DFT results

Formula & Case & Theory & Remark & XPS chemical shift ΔE$_{b}$ of the O 1s level relative to its mean in the defect-free film [eV] \\
\hline
amorphous InGaZnO4 & O atom (neighbours Ga at 1.91 Å (which has 4 O), Ga at 1.98 Å (4 O), Zn at 2.15 Å (4 O), In at 2.20 Å (5 O); 3.62 Å from the defect) at an O vacancy holding one H (charge +1; as H on metal; the missing O was bonded to 1 In, 1 Ga and 2 Zn; nearest metals Ga at 1.9 Å, Zn at 2.3 Å, Zn at 2.4 Å, In at 2.5 Å and Zn at 3.2 Å) & LAK ΔSCF on r²SCAN geometries & not checked against measurements; a learned potential made the glass; without the cell's charged background, about 0.2 eV higher per unit of positive charge & 1.00 \\